Formula & Case & Method & Al-Br distance (bond that the reaction forms) [Å] & Al-Br Mayer bond order (bond that the reaction forms) \\
\hline
product complex for the gas-phase ligand-exchange reaction WBr5 + AlCl3 → WBr4Cl + AlBrCl2 & doublet state & ωB97X-D3(BJ) & 2.38 & 0.75 \\
intermediate species in the vapor-phase ligand exchange of W(CH3)3Br2 with Al(CH3)3 producing W(CH3)4Br and Al(CH3)2Br & doublet, old and new bonds simultaneously present & ωB97X-V & 2.39 & 0.71 \\